Calculated properties

| Formula | Space group | System | Method | Remark | Result | expt. |
|---|---|---|---|---|---|---|
| SrCa5Te6 | C2/m | - | r²SCAN | - | minimum optical phonon frequency ω_min at the Γ point (imaginary modes negative) 72.42 1/cm | - |
| RbICl2 | R-3m | - | r²SCAN | - | atomic volume 33.8 A^3/atom | - |
| RbZn4P3 | R-3m | on the lattice of KZn4P3 | GGA-PBEsol | - | average nearest-neighbor distance ⟨dNN⟩ 2.466 angstrom; average distance from the Rb site to its 18 nearest neighbors 3.632 angstrom | - |
| Rb2CaCdAs2 | P-4m2 | - | r²SCAN | - | atomic volume 31.6 A^3/atom | - |
| LiTl2AlF6 | Fm-3m | - | GGA-PBEsol | - | atomic volume 13.3 A^3/atom | - |
| TiMoC2 | R3m | - | r2SCAN+rVV10 | - | heat of formation -0.65 eV per atom | - |
| Rh2Pd3 | I4/mmm | - | GGA-PBEsol | - | atomic volume 14.1 A^3/atom | - |
| ordered In0.2Ga0.2Al0.6P | Imm2 | -1% (001) biaxial strain | r²SCAN | - | ε(0) 10.4 | - |
| Ni5GeGa | P4/mmm | - | GGA-PBEsol | - | atomic volume 11.9 A^3/atom | - |
| ordered CsSnCl2.5I0.5 | Amm2 | - | HSE | - | atomic volume 38.6 A^3/atom | - |
| ordered Ge0.2Si0.8 | I-4m2 | under an applied pressure of 1.5 GPa | GW (G0W0 from r2SCAN) | - | calculated band gap 1.12 eV | Ge0.2Si0.8 (alloy, amorphous): optical gap = 1.62 eV (film, hydrogenated (a-Si1-xGex:H), glow discharge) |
| Fe3Ga | Immm | uniaxial strain ε = -1% along [010] | LDA | doubtful | energy difference ΔE with respect to the unstrained lattice 0.394 meV atom⁻¹; longitudinal stress in uniaxial tension (+) or compression (−) -1.002 GPa | - |